DFT results

Calculations on hexagonal Co₄PdCu in P6̄ with TM yield a density of states within about 0.2 eV of the Fermi level of 0.840 states/eV per atom, a spin polarisation near the Fermi level of -66.65 % and a largest spin moment on one atom of 1.821 μB.